Calculated properties

Q: What does rev-vdW-DF2//r2SCAN+rVV10 give for the reaction MoO2Br2 → MoO2Br* + Br* (opening one of the surface's Si-Si bonds) on 2×1-reconstructed Si(100) with both atoms of each dimer terminated by one H apiece (1.18 nm² cell) (remark: not checked against measurements)?
A: The energy of the adsorbed products relative to the separated reactants is 0.17 eV.

Q: What does optB88-vdW//rev-vdW-DF2 give for AlF<sub>3</sub> adsorbed on the Ir(111) surface (remark: the same calculation in rev-vdW-DF2 missed its lab check)?
A: The energy of adsorption (negative = exothermic) is -1.27 eV and the formation energy, ΔE<sub>form</sub>, using solid Al, HF gas and H<sub>2</sub> gas as references is -5.34 eV.

Q: What does r²SCAN give for an O atom (bonded to 1 In, 1 Ga and 1 Zn at 1.85 to 2.07 Å) in amorphous InGaZnO4 (cooled at 3 K/ps) (defect-free, quenched sample 3) (remark: such values missed their lab check; a learned potential made the glass)?
A: The NQCC C_Q for ¹⁷O is 5.21 MHz and the η<sub>Q</sub> is 0.37.

Q: What does r²SCAN give for polar orthorhombic (Pca21) ZrO2 with La on 6.25% of the cation sites and compensating vacancies on 1.56% of the O sites ((001) film at -1% biaxial strain, one quasi-random Zr30La2O63 cell, single domain, axis 1 the long one and 3 along the polarization as counted from fluorite) (remark: not checked against measurements)?
A: The elastic stiffness C<sub>11</sub> is 359 GPa, the elastic stiffness C<sub>22</sub> is 356 GPa, the elastic stiffness C<sub>33</sub> is 370 GPa, the elastic stiffness C<sub>23</sub> is 129 GPa, the elastic stiffness C<sub>13</sub> is 114 GPa and the elastic stiffness C<sub>12</sub> is 148 GPa.